Calculated properties

NbN (P-6m2), interstitial Mn
functional: r2SCAN
Bader charge of Mn: 0.02 e
magnetic moment of Mn: 0 μB
relaxation volume: 15.3 Å³
shortest Mn-N distance: 1.75 Å

tetragonal IrO<sub>2</sub> (P4<sub>2</sub>/mnm, tetragonal), Mn diffusing interstitially
functional: r2SCAN
Bader charge of Mn (in the lowest state): 1.45 e
magnetic moment of Mn (in the lowest state): 3.47 μB
relaxation volume (in the lowest state): 11.8 Å³
shortest Mn-O distance (in the lowest state): 1.94 Å
shortest Mn-Ir distance (in the lowest state): 2.50 Å